{"formula": "PtNi3Si2", "sg": "P-6m2", "xc": "DFT (LDA)", "electronic density of states near the Fermi level (within about 0.2 eV) [states/eV per atom]": 0.560}
{"formula": "rock-salt HfC", "sg": "Fm-3m", "xc": "DFT-PBEsol", "electronic density of states near the Fermi level (within about 0.2 eV) [states/eV per atom]": 0.142}
{"formula": "TiGa3", "sg": "Pm-3m", "xc": "DFT (r2SCAN)", "electronic density of states near the Fermi level (within about 0.2 eV) [states/eV per atom]": 0.537, "average Fermi velocity [10⁵ m/s]": 5.815}
{"formula": "Pt2ZrS3Te3", "sg": "P3m1", "xc": "SG4", "electronic density of states near the Fermi level (within about 0.2 eV) [states/eV per atom]": 0.447}
{"formula": "ZrCo4Cu", "sg": "F-43m", "case": "spins parallel", "xc": "hybrid DFT (HSE06)", "electronic density of states near the Fermi level (within about 0.2 eV) [states/eV per atom]": 0.461, "spin polarization near the Fermi level [%]": -15.97, "largest on-site spin moment [Bohr magnetons]": 1.887}
{"formula": "RhCo7", "sg": "P-6m2", "case": "-2.4% biaxial strain in the (11-20) plane", "xc": "hybrid DFT (HSE06)", "electronic density of states near the Fermi level (within about 0.2 eV) [states/eV per atom]": 0.285, "spin polarization near the Fermi level [%]": -32.37, "largest on-site spin moment [Bohr magnetons]": 2.165}
{"formula": "La4Pt3Au", "sg": "Pmm2", "xc": "hybrid DFT (HSE06)", "electronic density of states near the Fermi level (within about 0.2 eV) [states/eV per atom]": 0.610}
{"formula": "Ni2RhAl3", "sg": "P3m1", "xc": "WC", "electronic density of states near the Fermi level (within about 0.2 eV) [states/eV per atom]": 0.571}
{"formula": "TiNb2Si2C5", "sg": "P3m1", "xc": "DFT (r2SCAN)", "electronic density of states near the Fermi level (within about 0.2 eV) [states/eV per atom]": 0.363}
{"formula": "Ti3Mo5", "sg": "P4/mmm", "case": "+2.4% biaxial strain in the (110) plane", "xc": "DFT (r2SCAN)", "electronic density of states near the Fermi level (within about 0.2 eV) [states/eV per atom]": 1.053, "direction-averaged in-plane stress σip (positive for tension) [GPa]": 4.879}
{"formula": "Ti2Al2C3", "sg": "C2/m", "case": "on the lattice of Hf2Al2C3", "xc": "WC", "electronic density of states near the Fermi level (within about 0.2 eV) [states/eV per atom]": 0.517}
{"formula": "NiTaNb2W4", "sg": "C2/m", "case": "-3% biaxial strain in the (001) plane", "xc": "vdW-DF3-opt2", "electronic density of states near the Fermi level (within about 0.2 eV) [states/eV per atom]": 0.769}
{"formula": "tetragonal molybdenum monoboride", "case": "-4.5% uniaxial strain along [001]", "xc": "DFT (r2SCAN)", "electronic density of states near the Fermi level (within about 0.2 eV) [states/eV per atom]": 0.313, "E_strained − E_unstrained [meV/atom]": 34.77, "uniaxial stress (+ tensile, − compressive) [GPa]": -25.02}
{"formula": "CuCo5", "sg": "Cmmm", "xc": "DFT (r2SCAN)", "electronic density of states near the Fermi level (within about 0.2 eV) [states/eV per atom]": 0.702, "spin polarization near the Fermi level [%]": -62.76, "largest on-site spin moment [Bohr magnetons]": 1.898}
{"formula": "Co2BiO6", "sg": "P-31m", "xc": "DFT-PBEsol", "electronic density of states near the Fermi level (within about 0.2 eV) [states/eV per atom]": 0.621, "spin polarization near the Fermi level [%]": -50.75, "largest on-site spin moment [Bohr magnetons]": 0.514}
{"formula": "Sc4Pd5In", "sg": "P4/mmm", "xc": "DFT-PBEsol", "electronic density of states near the Fermi level (within about 0.2 eV) [states/eV per atom]": 0.633, "GH [GPa]": 41.22, "VRH Young's modulus [GPa]": 111.5, "c11 [GPa]": 167.4, "c12 [GPa]": 106.0, "c13 [GPa]": 105.7}
{"formula": "Sc4CoAg3", "sg": "P4/mmm", "case": "+3.6% uniaxial strain along [001]", "xc": "AM05", "electronic density of states near the Fermi level (within about 0.2 eV) [states/eV per atom]": 0.936, "largest on-site spin moment [Bohr magnetons]": 0.000}
{"formula": "Ru2CoAgAl6", "sg": "Amm2", "xc": "AM05", "electronic density of states near the Fermi level (within about 0.2 eV) [states/eV per atom]": 0.369}
{"formula": "VRuCoNi", "sg": "Pmmm", "xc": "DFT (r2SCAN)", "remark": "doubtful", "electronic density of states near the Fermi level (within about 0.2 eV) [states/eV per atom]": 0.586, "average Fermi velocity [10⁵ m/s]": 3.835, "spin polarization near the Fermi level [%]": -41.51, "GH [GPa]": 120.5, "VRH Young's modulus [GPa]": 306.2, "largest on-site spin moment [Bohr magnetons]": 1.627}
{"formula": "VRh7", "sg": "P-6m2", "xc": "optB86b-vdW", "electronic density of states near the Fermi level (within about 0.2 eV) [states/eV per atom]": 1.191}
{"formula": "Y3B", "sg": "R-3m", "case": "on the lattice of Y3C", "xc": "vdW-DF", "electronic density of states near the Fermi level (within about 0.2 eV) [states/eV per atom]": 1.771, "average Fermi velocity [10⁵ m/s]": 1.834}
{"formula": "UBiTe", "sg": "P4/nmm", "case": "+2% biaxial strain in the (001) plane", "xc": "rVV10", "electronic density of states near the Fermi level (within about 0.2 eV) [states/eV per atom]": 1.446, "spin polarization near the Fermi level [%]": 85.43, "largest on-site spin moment [Bohr magnetons]": 2.605, "E_strained − E_unstrained [meV/atom]": 10.43, "direction-averaged in-plane stress σip (positive for tension) [GPa]": 2.509}
{"formula": "Y2CoPt", "sg": "P4/mmm", "case": "on the lattice of Y2CoNi", "xc": "rSCAN", "electronic density of states near the Fermi level (within about 0.2 eV) [states/eV per atom]": 0.406, "average Fermi velocity [10⁵ m/s]": 6.493, "spin polarization near the Fermi level [%]": 34.82, "largest on-site spin moment [Bohr magnetons]": 1.417}
{"formula": "CaMnO2", "sg": "P4/mmm", "xc": "optB88-vdW", "remark": "not the ground state", "electronic density of states near the Fermi level (within about 0.2 eV) [states/eV per atom]": 0.334, "average Fermi velocity [10⁵ m/s]": 2.805, "spin polarization near the Fermi level [%]": -43.40, "largest on-site spin moment [Bohr magnetons]": 3.129}
{"formula": "MgTaPtAu", "sg": "P4mm", "xc": "optB88-vdW", "electronic density of states near the Fermi level (within about 0.2 eV) [states/eV per atom]": 0.548, "average Fermi velocity [10⁵ m/s]": 5.475}
{"formula": "BaLa2Ir", "sg": "R-3m", "case": "+1% biaxial strain in the (0001) plane, other dimensions held", "xc": "DFT (r2SCAN)", "electronic density of states near the Fermi level (within about 0.2 eV) [states/eV per atom]": 0.871, "average Fermi velocity [10⁵ m/s]": 3.076, "E_strained − E_unstrained [meV/atom]": 1.592, "direction-averaged in-plane stress σip (positive for tension) [GPa]": 0.655}
{"formula": "Ru2PtAl3", "sg": "P4/mmm", "case": "at 5 GPa", "xc": "WC", "electronic density of states near the Fermi level (within about 0.2 eV) [states/eV per atom]": 0.471}
{"formula": "VTaSiC3", "sg": "P3m1", "case": "+1% uniaxial strain along [1-100], other dimensions held", "xc": "DFT (r2SCAN)", "electronic density of states near the Fermi level (within about 0.2 eV) [states/eV per atom]": 0.435, "E_strained − E_unstrained [meV/atom]": 1.308, "uniaxial stress (+ tensile, − compressive) [GPa]": 3.586}
{"formula": "chrome carbide (Cr3C2)", "sg": "Cmcm", "xc": "DFT-PBEsol", "electronic density of states near the Fermi level (within about 0.2 eV) [states/eV per atom]": 0.719}
{"formula": "ordered TiSbTe0.5Se0.5", "sg": "Imm2", "case": "at 1.5 GPa", "xc": "hybrid DFT (HSE06)", "electronic density of states near the Fermi level (within about 0.2 eV) [states/eV per atom]": 0.132}
{"formula": "ZrNi2Al5", "sg": "I4/mmm", "xc": "hybrid DFT (HSE06)", "electronic density of states near the Fermi level (within about 0.2 eV) [states/eV per atom]": 0.211}
{"formula": "Pt7AlGe2", "sg": "I4/mmm", "xc": "DFT-PBEsol", "electronic density of states near the Fermi level (within about 0.2 eV) [states/eV per atom]": 0.449}